DFT results

We ran WC on IrNi2CuPtAl5 (space group Cm) (remark: doubtful: it includes the strain energy of another functional's geometry) and found that its mixing enthalpy with respect to Cm IrNi2Cu2Al5 and Cm IrNi2Pt2Al5 is 2.140 meV/atom.